Computed values

When one Ar atom captured by the Rh monovacancy in RhSi [Pnma] (Ar adjacent to 3 Rh and 5 Si, with off-site displacement of host Si) is calculated with DFT-r2SCAN, the shortest Ar-Rh interatomic distance is 2.47 Å, the shortest Ar-Si interatomic distance is 2.69 Å, the d(Ar–V_Rh) with the vacancy at the nearest ideal Rh site is 1.16 Å and the Ar displacement from the center of the nearest Si vacancy is 1.3 Å.